Ga3ScO6 (space group R-3) by MACE-MPA-0 (machine-learned potential) (remark: without LO-TO splitting) -> top zone-centre optical mode 690 cm^-1